{"compound": "yttrium fluoride YF3", "space_group": "#221", "method": "PW91", "remark": "doubtful", "hole mass (harmonic mean over directions) [m_e]": 4.295}